Simulation summary

compound  space group  case  functional  result
PtPdSe₄  P2₁/c, no. 14  -  rev-vdW-DF2  lattice constant a 5.788 Å; lattice constant b 5.924 Å; lattice constant c 7.794 Å; density 7.673 g/cm³; mean distance to the nearest neighbour 2.448 Å; β of the conventional cell 90.58 °
LiAlHf₂O₆  Pmm2, no. 25  -  GGA-PBE  density 6.253 g/cm³; mean distance to the nearest neighbour 1.976 Å; lattice constant a 3.457 Å; lattice constant b 9.291 Å; lattice constant c 4.026 Å; mean distance from the Hf site to its 5 nearest neighbours 2.027 Å
Ge2Al2O5  P-3m1  -  LDA (VWN)  calculated band gap 0.00 eV
Rb₂CsScF₆  I4/m, no. 87  (110) biaxial strain, ε = -2.4%  LAK  mean electron effective mass 0.51 m_e
skutterudite IrSb₃  -  [111] axis strained uniaxially by -1.6%  GGA-PBEsol  lowest optical phonon at the zone centre (negative if imaginary) 80.13 cm⁻¹
RuCoNi2Si8  R3m  +2.25% shear strain between [1-100] and [0001]  SevenNet-0 (machine-learned potential)  energy relative to the unstrained cell 0.369 meV/atom; shear stress 0.407 GPa
Cd3Al2SnO8  Cm  -  r2SCAN+D3(BJ)  mean electron effective mass 0.27 m_e
InGaP₂  P3m1, no. 156  shear strain of +5.4% between the [11̄00] and [112̄0] directions  GGA-PBEsol  mean distance to the nearest neighbour 2.398 Å; shortest distance from In to its first shell of neighbours 2.487 Å; longest distance from In to its first shell of neighbours 2.544 Å